PBEsol+D3(BJ)-ATM run on Sb2S2Te (R3m), sheet, 2 layers finished: hole effective mass mh* harmonically averaged over directions = 0.640 m_e
DFT-PBEsol run on (001) CoCrP2 surface (P21/m, #11), slab thickness = 5.8 Å finished: WF = 5.25 eV
PET-OMat-S (machine-learned potential) run on NbW2Rh3Al6 (Cmmm, #65) finished: Hill shear modulus = 64.87 GPa, VRH-averaged elastic modulus E = 172.8 GPa, maximum zone-centre phonon frequency ω_max of the modelled cell = 342.6 cm-1, energy of mixing ΔE_mix (reference states: NbRhAl2 and WRhAl2, both in space group P4/mmm) = 1.864 meV/atom, νH = 0.332, longitudinal sound velocity vl (polycrystalline) = 5.438 km s⁻¹
TM run on Pt3Ni5GeSi3 (Pm), neutral Pt vacancy (10-fold site), 24-atom cell, from the pure elements (remark: doubtful: it includes the strain energy of another functional's geometry) finished: formation enthalpy = 1.58 eV
vdW-DF-cx run on (001) Sc2As surface (P4/nmm, #129), slab thickness = 22.3 Å finished: electronic density of states near the Fermi level (within about 0.2 eV) = 0.898 states/eV per atom
optB88-vdW run on Ni2AuSn4 (R-3m) finished: electronic density of states near the Fermi level (within about 0.4 eV) = 0.383 states/eV per atom
HISS run on AuCuSn2 (P3m1, #156), antimony-on-tin substitution (site 1 of 8), sublattice concentration 1/24 finished: electronic density of states near the Fermi level (within about 0.4 eV) = 0.281 states/eV per atom
r²SCAN+SOC run on Ti2TaSi6 (C222, #21), hafnium-on-tantalum substitution, sublattice concentration 1/4 finished: electronic density of states near the Fermi level (within about 0.4 eV) = 0.316 states/eV per atom
DFT (LDA) run on VCr (Cmmm), (010) surface, 8.3 Å film finished: WF = 4.74 eV
DFT-r2SCAN run on ZnIrF6 (R-3, #148) finished: lattice parameter a = 4.997 Å, c = 13.80 Å
DFT-r2SCAN run on SrGa6 (P4/mmm, #123), neutral gallium vacancy defect (5-fold site), periodic cell with 28 atoms finished: electronic density of states near the Fermi level (within about 0.4 eV) = 0.304 states/eV per atom
DFT-r2SCAN run on lithium arsenide (Immm, #71) finished: lattice parameter a = 4.321 Å, b = 4.322 Å, c = 6.102 Å, crystal density = 2.790 g/cm^3, average nearest-neighbor distance = 2.645 Å, mean interatomic distance between arsenic and its 8 nearest neighbouring atoms = 2.645 Å [measured: Li3As (hexagonal, P63/mmc): density = 2.42 g/cm³ (calculated density)]
DFT-PBEsol run on (110) La2AgAs surface (Cmcm, #63), slab thickness = 8.0 Å finished: WF = 2.77 eV
optB88-vdW run on W4Ta7Mo5 (P-43m, #215) finished: reflectance at 589 nm = 55.40 %, index of refraction at 589 nm = 3.367, k at 589 nm = 3.336, k at 193 nm = 3.072
DFT-r2SCAN run on Sr2Pt4Si3 (I-4m2), (100) surface, 6.2 Å film finished: electronic density of states near the Fermi level (within about 0.2 eV) = 0.587 states/eV per atom
HSE06+D3(BJ) run on NbSn2S6 (P-31m, #162), freestanding sheet, layer count 3 finished: calculated E_gap = 0.00 eV
DFT-PBEsol run on Sr2LaAg6 (P6/mmm) finished: V/N = 24.8 Å3/atom
DFT-r2SCAN run on (110) Ti2Ru5Al3 surface (P2/m, #10), slab thickness = 5.5 Å finished: WF = 3.83 eV
DFT-HSE06 run on Sr3Mn2O7 (I4/mmm, #139) (remark: not the ground state) finished: calculated width of the largest electronic gap close to EF = 0.847 eV, calculated energy gap between occupied and unoccupied states = 0.847 eV, maximum local spin moment = 2.668 Bohr magnetons
DFT-PBEsol run on CrNi14Cu (P4/mmm, #123), neutral boron interstitial, 32 atoms per supercell, pure elements as reference finished: formation enthalpy = -0.05 eV
DFT-r2SCAN run on (100) Ca2PdH4 surface (I4/mmm, #139), slab thickness = 8.8 Å finished: surface energy γ = 1.02 J m-2
DFT-r2SCAN run on CaRhN (P4/mmm, #123) finished: lattice parameter a = 3.589 Å, c = 3.745 Å, crystal density = 5.404 g/cm^3, average nearest-neighbor distance = 2.094 Å, minimum nearest-neighbour distance = 1.872 Å
optB88-vdW run on TiCoSi (P-62m), Fe substituting for Co, 1 in 9 finished: electronic density of states near the Fermi level (within about 0.4 eV) = 0.697 states/eV per atom
DFT-r2SCAN run on Fe2Ir5Ni2, thin (001)-oriented layer, thickness: approx. 11 Å, indexing: ordered cell (remark: not the ground state) finished: magnetic moment per atom = 0.78 Bohr magnetons per atom